Calculated properties

[r2SCAN molecular dynamics] initially clean asymmetric-dimer Si(100)-p(2×2) with HBr added to a coverage of 1.7 × 10¹⁴ cm⁻², recoil ejection of SiBr from the surface, whole SiBr group kicked along the outward surface normal, 3 Si–Si bonds to the surface, group's Si atom 2.08 Å below the topmost atom, 1.18 nm² cell, 0 K (remark: not checked against measurements; it's so stretched that it may come apart): estimated residual outward kinetic energy of SiBr after escape, for a recoil energy of 18.89 eV = 7.89 eV